{"compound": "monoclinic Ti5GaS8", "space_group": "C2/m, no. 12", "method": "r²SCAN", "Fermi-level density of states [per eV per atom]": 0.42}
{"compound": "orthorhombic PdNiLa2Ge4", "space_group": "Amm2, no. 38", "method": "r²SCAN", "Fermi-level density of states [per eV per atom]": 0.42}
{"compound": "orthorhombic Sn4Cu4Ti3", "space_group": "Immm, no. 71", "method": "r²SCAN", "Fermi-level density of states [per eV per atom]": 0.37}
{"compound": "Ca3P", "space_group": "Pnma", "method": "r²SCAN+rVV10", "Fermi-level density of states [per eV per atom]": 0.27}
{"compound": "orthorhombic Co4Y3", "space_group": "Immm, no. 71", "method": "r²SCAN", "Fermi-level density of states [per eV per atom]": 0.23}
{"compound": "BaMg6Au3", "space_group": "P21/m", "method": "r²SCAN", "Fermi-level density of states [per eV per atom]": 0.43}
{"compound": "monoclinic Sn3Au8La3", "space_group": "C2/m, no. 12", "method": "r²SCAN", "Fermi-level density of states [per eV per atom]": 0.38}
{"compound": "Mo4InAlC2", "space_group": "P-6m2", "method": "r²SCAN", "Fermi-level density of states [per eV per atom]": 0.53}
{"compound": "tetragonal GaTiCo2", "space_group": "P4/mmm, no. 123", "method": "r²SCAN", "Fermi-level density of states [per eV per atom]": 0.27}
{"compound": "tetragonal Zn4Au3PdCa2", "space_group": "P-4m2, no. 115", "method": "r²SCAN", "Fermi-level density of states [per eV per atom]": 0.39}
{"compound": "orthorhombic Sn5Mg3", "space_group": "Cmmm, no. 65", "method": "r²SCAN", "Fermi-level density of states [per eV per atom]": 0.42}
{"compound": "hexagonal Bi2PtZr3Hf3", "space_group": "P-62m, no. 189", "method": "r²SCAN", "Fermi-level density of states [per eV per atom]": 0.56}
{"compound": "monoclinic Cu3Pd4Sb2", "space_group": "C2/m, no. 12", "method": "r²SCAN", "Fermi-level density of states [per eV per atom]": 0.39}
{"compound": "orthorhombic SnGa3Ba2", "space_group": "Pmm2, no. 25", "method": "r²SCAN", "Fermi-level density of states [per eV per atom]": 0.41}
{"compound": "ZrAu2Al2", "space_group": "P4/nmm", "method": "r²SCAN", "Fermi-level density of states [per eV per atom]": 0.37}
{"compound": "tetragonal PdRhP", "space_group": "P4/nmm, no. 129", "method": "r²SCAN", "Fermi-level density of states [per eV per atom]": 0.17}
{"compound": "WPd5Pt6", "space_group": "Immm", "method": "r²SCAN", "Fermi-level density of states [per eV per atom]": 1.06}
{"compound": "CuAu5", "space_group": "Amm2", "method": "r²SCAN", "Fermi-level density of states [per eV per atom]": 0.28}
{"compound": "tetragonal Sn", "space_group": "I4_1/amd, no. 141", "method": "r²SCAN", "Fermi-level density of states [per eV per atom]": 0.57}
{"compound": "orthorhombic Ni3Ca2", "space_group": "Immm, no. 71", "method": "r²SCAN", "Fermi-level density of states [per eV per atom]": 0.57}
{"compound": "hexagonal RhNi4Fe", "space_group": "P6/mmm, no. 191", "method": "r²SCAN", "Fermi-level density of states [per eV per atom]": 0.64}
{"compound": "rhombohedral Sn2TeSe", "space_group": "R3m, no. 160", "method": "r²SCAN+rVV10", "Fermi-level density of states [per eV per atom]": 0.051}
{"compound": "tetragonal Co2VTi", "space_group": "P4/mmm, no. 123", "method": "r²SCAN", "Fermi-level density of states [per eV per atom]": 0.54}
{"compound": "tetragonal Bi5Gd9O5", "space_group": "P4/n, no. 85", "method": "r²SCAN", "Fermi-level density of states [per eV per atom]": 0.29}